First-principles data

Pd6Zn2Bi (No. 12) by r2SCAN meta-GGA → interband imaginary permittivity ε″ at 3 eV 10, interband imaginary permittivity ε″ at 5 eV 6.9
Sr2MgAu2Zn (Ibam) by r2SCAN meta-GGA → interband imaginary permittivity ε″ at 0.5 eV 70, interband imaginary permittivity ε″ at 0.75 eV 24, interband imaginary permittivity ε″ at 1 eV 12, interband imaginary permittivity ε″ at 1.25 eV 14, interband imaginary permittivity ε″ at 1.5 eV 19, interband imaginary permittivity ε″ at 2 eV 13
TaNb2Ir3 (P4/mmm) by r2SCAN meta-GGA → interband imaginary permittivity ε″ at 0.5 eV 44, interband imaginary permittivity ε″ at 0.75 eV 24, interband imaginary permittivity ε″ at 1 eV 15, interband imaginary permittivity ε″ at 1.25 eV 6.6, interband imaginary permittivity ε″ at 1.5 eV 5.9, interband imaginary permittivity ε″ at 2 eV 21
CaLaPd5P2 (No. 123) by r2SCAN meta-GGA → interband imaginary permittivity ε″ at 3 eV 9.3, interband imaginary permittivity ε″ at 5 eV 6.6
Mg5InGa2 (No. 44) by r2SCAN meta-GGA → interband imaginary permittivity ε″ at 0.5 eV 118, interband imaginary permittivity ε″ at 0.75 eV 57, interband imaginary permittivity ε″ at 1 eV 58, interband imaginary permittivity ε″ at 1.25 eV 48, interband imaginary permittivity ε″ at 1.5 eV 37, interband imaginary permittivity ε″ at 2 eV 25
Sc3Hf2ZrN6 (No. 12) by r2SCAN meta-GGA → interband imaginary permittivity ε″ at 0.5 eV 7.9, interband imaginary permittivity ε″ at 0.75 eV 2.8, interband imaginary permittivity ε″ at 1 eV 2.0, interband imaginary permittivity ε″ at 1.25 eV 1.3, interband imaginary permittivity ε″ at 1.5 eV 0.86, interband imaginary permittivity ε″ at 2 eV 0.39
Ca2Pd4Ge3Bi (P-4m2) by r2SCAN meta-GGA → interband imaginary permittivity ε″ at 0.5 eV 76, interband imaginary permittivity ε″ at 0.75 eV 52, interband imaginary permittivity ε″ at 1 eV 39, interband imaginary permittivity ε″ at 1.25 eV 24, interband imaginary permittivity ε″ at 1.5 eV 17, interband imaginary permittivity ε″ at 2 eV 10
CaMgPt2Ga (No. 119) by r2SCAN meta-GGA → interband imaginary permittivity ε″ at 3 eV 9.7, interband imaginary permittivity ε″ at 5 eV 4.6
ScTaPt6 (No. 123) by r2SCAN meta-GGA → interband imaginary permittivity ε″ at 3 eV 29, interband imaginary permittivity ε″ at 5 eV 8.4
Ba5Ga5Pb (No. 187) by r2SCAN meta-GGA → interband imaginary permittivity ε″ at 3 eV 16, interband imaginary permittivity ε″ at 5 eV 4.0
hexagonal rhenium diboride by r2SCAN meta-GGA → interband imaginary permittivity ε″ at 0.5 eV 2.4, interband imaginary permittivity ε″ at 0.75 eV 1.2, interband imaginary permittivity ε″ at 1 eV 0.67, interband imaginary permittivity ε″ at 1.25 eV 0.62, interband imaginary permittivity ε″ at 1.5 eV 1.1, interband imaginary permittivity ε″ at 2 eV 7.2
Ba2AuTe3 (Cmcm) by r2SCAN+rVV10 → interband imaginary permittivity ε″ at 0.5 eV 20, interband imaginary permittivity ε″ at 0.75 eV 16, interband imaginary permittivity ε″ at 1 eV 12, interband imaginary permittivity ε″ at 1.25 eV 5.2, interband imaginary permittivity ε″ at 1.5 eV 1.6, interband imaginary permittivity ε″ at 2 eV 1.5
Pd12P5 (No. 87) by r2SCAN meta-GGA → interband imaginary permittivity ε″ at 3 eV 12, interband imaginary permittivity ε″ at 5 eV 7.3
MgZr5Sb3 (No. 193) by r2SCAN meta-GGA → interband imaginary permittivity ε″ at 3 eV 13, interband imaginary permittivity ε″ at 5 eV 12
YScGa3 (No. 63) by r2SCAN meta-GGA → interband imaginary permittivity ε″ at 3 eV 11, interband imaginary permittivity ε″ at 5 eV 11
Cs2KPa2O7 (No. 139) by r2SCAN meta-GGA → interband imaginary permittivity ε″ at 0.5 eV 10, interband imaginary permittivity ε″ at 0.75 eV 7.2, interband imaginary permittivity ε″ at 1 eV 2.1, interband imaginary permittivity ε″ at 1.25 eV 0.87, interband imaginary permittivity ε″ at 1.5 eV 1.1, interband imaginary permittivity ε″ at 2 eV 0.89
Sc6BiAs2Te3 (C2/m) by r2SCAN meta-GGA → interband imaginary permittivity ε″ at 0.5 eV 42, interband imaginary permittivity ε″ at 0.75 eV 15, interband imaginary permittivity ε″ at 1 eV 8.8, interband imaginary permittivity ε″ at 1.25 eV 9.4, interband imaginary permittivity ε″ at 1.5 eV 9.8, interband imaginary permittivity ε″ at 2 eV 8.4
tin ditelluride (No. 164) by r2SCAN+rVV10 → interband imaginary permittivity ε″ at 0.5 eV 1.8, interband imaginary permittivity ε″ at 0.75 eV 10, interband imaginary permittivity ε″ at 1 eV 17, interband imaginary permittivity ε″ at 1.25 eV 17, interband imaginary permittivity ε″ at 1.5 eV 24, interband imaginary permittivity ε″ at 2 eV 11
Tb3Ni6Al2 (No. 229) by r2SCAN meta-GGA → interband imaginary permittivity ε″ at 0.5 eV 96, interband imaginary permittivity ε″ at 0.75 eV 63, interband imaginary permittivity ε″ at 1 eV 35, interband imaginary permittivity ε″ at 1.25 eV 26, interband imaginary permittivity ε″ at 1.5 eV 27, interband imaginary permittivity ε″ at 2 eV 27
PtCu2Au (Fm-3m) by r2SCAN meta-GGA → interband imaginary permittivity ε″ at 3 eV 8.9, interband imaginary permittivity ε″ at 5 eV 5.4
Pt2AuIn (No. 139) by r2SCAN meta-GGA → interband imaginary permittivity ε″ at 0.5 eV 17, interband imaginary permittivity ε″ at 0.75 eV 30, interband imaginary permittivity ε″ at 1 eV 16, interband imaginary permittivity ε″ at 1.25 eV 17, interband imaginary permittivity ε″ at 1.5 eV 17, interband imaginary permittivity ε″ at 2 eV 17
Ba2PdCu3Ge4 (No. 115) by r2SCAN meta-GGA → interband imaginary permittivity ε″ at 0.5 eV 57, interband imaginary permittivity ε″ at 0.75 eV 36, interband imaginary permittivity ε″ at 1 eV 29, interband imaginary permittivity ε″ at 1.25 eV 26, interband imaginary permittivity ε″ at 1.5 eV 16, interband imaginary permittivity ε″ at 2 eV 11
Sr2Au3GaSn4 (No. 115) by r2SCAN meta-GGA → interband imaginary permittivity ε″ at 0.5 eV 69, interband imaginary permittivity ε″ at 0.75 eV 31, interband imaginary permittivity ε″ at 1 eV 20, interband imaginary permittivity ε″ at 1.25 eV 18, interband imaginary permittivity ε″ at 1.5 eV 19, interband imaginary permittivity ε″ at 2 eV 17
Ta4SiB (No. 124) by r2SCAN meta-GGA → interband imaginary permittivity ε″ at 3 eV 17, interband imaginary permittivity ε″ at 5 eV 10
ScPd4Pt (No. 65) by r2SCAN meta-GGA → interband imaginary permittivity ε″ at 3 eV 15, interband imaginary permittivity ε″ at 5 eV 6.8
CaZn2 (No. 227) by r2SCAN meta-GGA → interband imaginary permittivity ε″ at 0.5 eV 62, interband imaginary permittivity ε″ at 0.75 eV 31, interband imaginary permittivity ε″ at 1 eV 26, interband imaginary permittivity ε″ at 1.25 eV 37, interband imaginary permittivity ε″ at 1.5 eV 28, interband imaginary permittivity ε″ at 2 eV 7.1
CaYPdGa (No. 216) by r2SCAN meta-GGA → interband imaginary permittivity ε″ at 3 eV 11, interband imaginary permittivity ε″ at 5 eV 7.1
ScNiRu2B (No. 123) by r2SCAN meta-GGA → interband imaginary permittivity ε″ at 0.5 eV 21, interband imaginary permittivity ε″ at 0.75 eV 19, interband imaginary permittivity ε″ at 1 eV 28, interband imaginary permittivity ε″ at 1.25 eV 29, interband imaginary permittivity ε″ at 1.5 eV 26, interband imaginary permittivity ε″ at 2 eV 22
Ni4Rh3Cu (No. 139) by r2SCAN meta-GGA → interband imaginary permittivity ε″ at 3 eV 12, interband imaginary permittivity ε″ at 5 eV 4.5
CaNi5Ga2 (Immm) by r2SCAN meta-GGA → interband imaginary permittivity ε″ at 3 eV 9.4, interband imaginary permittivity ε″ at 5 eV 5.1
La3Rh4Ge2 (C2/m) by r2SCAN meta-GGA → interband imaginary permittivity ε″ at 0.5 eV 41, interband imaginary permittivity ε″ at 0.75 eV 33, interband imaginary permittivity ε″ at 1 eV 27, interband imaginary permittivity ε″ at 1.25 eV 28, interband imaginary permittivity ε″ at 1.5 eV 28, interband imaginary permittivity ε″ at 2 eV 22
BaPdIn2Sn (I4mm) by r2SCAN meta-GGA → interband imaginary permittivity ε″ at 0.5 eV 27, interband imaginary permittivity ε″ at 0.75 eV 17, interband imaginary permittivity ε″ at 1 eV 18, interband imaginary permittivity ε″ at 1.25 eV 19, interband imaginary permittivity ε″ at 1.5 eV 20, interband imaginary permittivity ε″ at 2 eV 21